When N on O's site next to a vacancy of O in Si2N2O in Cmc21 (charge -1, Cs symmetry, atom: the defect's N, with 2 Si as neighbours) is calculated with r2SCAN (remark: the structure may be metastable in r2SCAN), the ∠(Si–N–Si) is 138 deg. We ran r2SCAN on a N-on-O substitution in α-quartz SiO2 (charge 0, C1 symmetry, atom: the defect's N, with 2 Si as neighbours) and found that its ∠(Si–N–Si) is 136 deg. We ran r2SCAN on a C–N defect pair (C_Si–N_i) in diamond cubic Si in Fd-3m (charge -1, Cs symmetry, atom: the defect's N, with 2 Si as neighbours) and found that its ∠(Si–N–Si) is 147 deg.